{"compound": "Rb3AcF7", "space_group": "Cm", "method": "r²SCAN", "magnitude of the F spin magnetic moment with spin-orbit coupling [μB]": 0.12, "total spin magnetic moment with spin-orbit coupling [μB per formula unit]": 0.96}
{"compound": "SrCu2Zn4", "space_group": "I4/mmm", "method": "r²SCAN", "number of electrons in occupied 3d states per Cu atom": 9.8, "Cu 3d-band center vs. E_F (occupied states) [eV]": -2.89, "number of electrons in occupied 3d states per Zn atom": 10, "Zn 3d-band center vs. E_F (occupied states) [eV]": -7.50}
{"compound": "YbBr2", "space_group": "Pbcn", "method": "r²SCAN+rVV10", "CBM effective mass [m_0]": 0.31}
{"compound": "Y2CrAgC", "space_group": "P4/mmm", "method": "r²SCAN", "number of electrons in occupied 4d states per Y atom": 2.0, "Y 4d-band center vs. E_F (occupied states) [eV]": -2.04, "number of electrons in occupied 3d states per Cr atom": 4.9, "Cr 3d-band center vs. E_F (occupied states) [eV]": -2.07, "number of electrons in occupied 4d states per Ag atom": 9.7, "Ag 4d-band center vs. E_F (occupied states) [eV]": -4.90}
{"compound": "NaNd(SO4)2", "space_group": "P-1", "method": "r²SCAN", "average volume of sodium atoms by Bader partitioning [Å³]": 9.1, "average volume of neodymium atoms by Bader partitioning [Å³]": 15.7, "average volume of sulfur atoms by Bader partitioning [Å³]": 3.4, "average volume of oxygen atoms by Bader partitioning [Å³]": 15.2}
{"compound": "Sc2Mg2Ag2AuTl", "space_group": "P-4m2", "method": "r²SCAN", "number of electrons in occupied 6s states per Tl atom": 1.6, "Tl 6s-band center vs. E_F (occupied states) [eV]": -7.24, "number of electrons in occupied 6p states per Tl atom": 3.2, "Tl 6p-band center vs. E_F (occupied states) [eV]": -2.43}
{"compound": "pentlandite-type Co8FeS8", "method": "r²SCAN", "average Bader charge of Co [e]": 0.50, "average Bader charge of Fe [e]": 0.78, "average Bader charge of S [e]": -0.59}
{"compound": "Cr4SnGeN2", "space_group": "P-6m2", "method": "r²SCAN", "Cr-3d N(E_F) per eV per Cr atom": 0.18, "Sn-5s N(E_F) per eV per Sn atom": 0.010, "Sn-5p N(E_F) per eV per Sn atom": 0.11, "Ge-4s N(E_F) per eV per Ge atom": 0.011, "Ge-4p N(E_F) per eV per Ge atom": 0.15, "N-2p N(E_F) per eV per N atom": 0.024}
{"compound": "Ba2BiZnO6", "space_group": "Fm-3m", "method": "r²SCAN", "imaginary dielectric function ε_2 (interband only) at 3 eV": 1.9, "imaginary dielectric function ε_2 (interband only) at 5 eV": 1.3}
{"compound": "LaMgB", "space_group": "Cmcm", "method": "r²SCAN", "ħω_p [eV]": 4.49, "Fermi velocity v_F (rms) [×10⁵ m/s]": 5.44, "product of resistivity and mean free path [×10⁻¹⁶ Ω m²]": 14.6, "ħω_p,min [eV]": 3.02, "largest intraband plasma frequency [eV]": 6.16, "ρλ along the most favorable axis [×10⁻¹⁶ Ω m²]": 8.15}
{"compound": "Ti6In2N", "space_group": "I4/mmm", "method": "r²SCAN", "formation energy from the elements [eV/atom]": -0.62}
{"compound": "PdInSn", "space_group": "Fmmm", "method": "r²SCAN", "calculated energy gap [eV]": 0.00}
{"compound": "Cu2SiTe4", "space_group": "I-42m", "method": "r²SCAN+rVV10", "g(E_F) [per eV per atom]": 0.59}
{"compound": "CsKAuSb", "space_group": "P2_1/m", "method": "r²SCAN+rVV10 shifted to the HSE06 gap", "zero-frequency electronic refractive index": 2.70, "optical dielectric constant": 7.27, "index of refraction n for 589 nm light": 3.40, "long-wavelength birefringence": 0.492, "589 nm birefringence": 1.055, "direct absorption onset at α = 1 μm⁻¹ [eV]": 1.91}
{"compound": "NiCuAuIn", "space_group": "F-43m", "method": "r²SCAN", "G [GPa]": 28.6, "tensile modulus [GPa]": 80.6, "Poisson ratio": 0.41, "density [g/cm3]": 12.2, "bulk modulus [GPa]": 149, "A_U": 23}
{"compound": "W3Cr2", "space_group": "P4/mmm", "method": "r²SCAN", "imaginary dielectric function ε_2 (interband only) at 3 eV": 25, "imaginary dielectric function ε_2 (interband only) at 5 eV": 22}